Computed values

[r2SCAN meta-GGA] FeNiSi2 (R3, rhombohedral) (remark: the magnetic order is undecided): magnetization M = 0.00 μ_B/atom
[r2SCAN meta-GGA] Sr3PtPb (Pnma): magnetization M = 0.00 μ_B/atom